Simulation summary

Calculations on rhombohedral Mg4SnSe2Te3 (R3m) with TASK yield a calculated band gap E_g of 1.14 eV.
Calculations on rhombohedral Zr6CN5 (R32) with HSE06 yield a DOS near E_F (about ±0.4 eV) of 0.464 states/eV per atom.
With r²SCAN, we obtain for triclinic NaCuHgGeSSe3 (P1) (in the NaCuHgSnSSe3 lattice) a calculated smallest direct gap of 0.154 eV.
With PBEsol, we obtain for monoclinic Cd2HgIn3Sb3S3 (Cm) a shear modulus (VRH average) of 17.39 GPa, an E_Hill of 46.32 GPa, a highest Γ-point phonon frequency of the simulation cell of 277.7 cm-1, a ΔH_mix relative to CdInSbS (R3m) and HgInSbS (R3m) of -1.124 meV atom⁻¹, a polycrystalline Poisson's ratio ν (Hill average) of 0.332 and a polycrystalline P-wave velocity of 3.482 km s⁻¹.
Calculations on cubic Y2CuAl (Fm-3m) with LAK yield a DOS near E_F (about ±0.2 eV) of 0.598 states/eV per atom and a mean Fermi velocity ⟨v_F⟩ of 3.568 10⁵ m/s.
With LDA, we obtain for trigonal Hf2Zr2C (P-3m1) a V/N of 18.0 Å³/atom.
With PBEsol, we obtain for rhombohedral Cu2HfBr6 (R-3) a shear modulus (VRH average) of 8.72 GPa, an E_Hill of 22.55 GPa, an elastic modulus C11 of 33.64 GPa, an elastic modulus C12 of 11.63 GPa, an elastic modulus C13 of 9.58 GPa and an elastic modulus C33 of 34.54 GPa.
With PBEsol, we obtain for orthorhombic ZrMoSiGe (Pmm2) a min. optical phonon freq. at Γ (imag. as negative) of 47.03 cm-1.
Calculations on orthorhombic K2Li4BiSb (Pmm2) ([001] axis strained uniaxially by -0.75%) with HSE06 yield a min. optical phonon freq. at Γ (imag. as negative) of 64.07 cm-1.
With HSE06, we obtain for tetragonal Al6P2As3Sb (P-4m2) a calculated smallest direct gap of 1.622 eV.
Calculations on MgCd3S4 (R3m) (-1.5% biaxial strain in the (10-10) plane) with r²SCAN (remark: without LO-TO splitting) yield a highest-frequency Γ mode without LO–TO splitting of 374 cm-1.
Calculations on orthorhombic Al3P2As (Imm2) (ε_biax = +1.6% in the (001) plane) with LDA yield an elastic strain energy of 3.858 meV atom⁻¹ and an average in-plane stress (tensile positive) of 1.868 GPa.
Calculations on Cu2SiS3 (Cmc21) with MACE-MPA-0 (machine-learned potential) yield a V/N of 17.8 Å³/atom.
Calculations on Pt2CuAl (P4mm) with EAM (force field) (remark: without LO-TO splitting) yield a highest-frequency Γ mode without LO–TO splitting of 288 cm-1.
With r²SCAN, we obtain for half-Heusler VCoGe a hole effective mass (harmonic mean over directions) of 1.389 m₀, a shear modulus (VRH average) of 100.1 GPa, an E_Hill of 256.4 GPa, an elastic modulus C11 of 321.3 GPa and an elastic modulus C12 of 132.3 GPa.
With r²SCAN, we obtain for rhombohedral Ga3AlAs3P (R3m) a formation energy from the elements of -0.51 eV per atom.